First-principles data

## hexagonal La2O3 (space group P-3m1), Al on La's site next to Zr on La's site, charge +1, C1 but nearly Cs symmetry
r2SCAN results
average Al–O bond length over 4 bonds to the defect Al: 1.797 angstrom
net spin magnetic moment: 0 μ_B